Computed values

Task: estimate the SevenNet-0 (machine-learned potential) result for ScTa₂Al₄ (I4/mmm).
Answer: V/N 18 Å³/atom

Q: What does mBJ give for LiCdPSe4 (I-4)?
A: The hole effective mass m_h* harmonically averaged over directions is 1.016 mₑ.

Q: What does B3PW91 give for ordered Hg₀.₆Zn₀.₄Te (I-4m2) (+2.4% uniaxial strain along [001])?
A: The calculated band-gap energy is 0.8 eV.

Task: estimate the optPBE-vdW result for Sn₂Te₃ (C2/m).
Answer: V/N 33 Å³/atom

Task: estimate the HSE12 result for Ti₂AlC (R3m).
Answer: calculated band-gap energy 0.0 eV
In the lab, Ti2AlC (MAX phase, P63/mmc) shows a band gap of 0 eV (a metal, no gap).

Q: What does optB88-vdW give for CaLa₂Cu (R-3m)?
A: The density of states within about 0.2 eV of the Fermi energy is 1.493 states/eV per atom and the average Fermi velocity is 1.825 10⁵ m/s.

Task: estimate the MACE-MPA-0+D3(BJ) (machine-learned potential) result for NaAgIn₂S₄ (I-4).
Answer: V/N 25 Å³/atom

Q: What does HSE06 give for Ba₃SeTe₂ (P-3m1)?
A: The calculated band-gap energy is 2.4 eV.

Task: estimate the PBEsol result for MoZr₂Se₃Te₃ (Cm) (remark: not the ground state; doubtful: it includes the strain energy of another functional's geometry).
Answer: ΔE_f -0.7 eV/atom

Q: What does PBEsol give for NaLiK₂S₂ (C2)?
A: The calculated lowest direct bandgap is 2.220 eV.

Task: estimate the WC result for Sc₃Sb₂Se (Immm) (-2.4% uniaxial strain along [100]).
Answer: density of states within about 0.2 eV of the Fermi energy 0.386 states/eV per atom

Task: estimate the HSE06 result for NaBiTe₂ (R-3m).
Answer: calculated lowest direct bandgap 1.860 eV

Q: What does WC give for MoGaB₄ (P6/mmm) (remark: doubtful: it includes the strain energy of another functional's geometry)?
A: The ΔE_f is 0.0 eV/atom.

Task: estimate the PBEsol result for anatase hafnium dioxide (-1% uniaxial strain along [001]).
Answer: E(ε) − E(0) 0.708 meV/atom and σ_uniaxial (tensile > 0) -1.463 GPa

Q: What does DD-r2SCANH give for Ga₃SiCN₃ (Pm)?
A: The calculated band-gap energy is 4.3 eV.

Q: What does PBEsol give for FrRbAg₂Te₂ (P-3m1) (+1.12% shear strain between [11-20] and [1-100])?
A: The E(ε) − E(0) is 0.253 meV/atom and the shear component of the stress tensor is 0.203 GPa.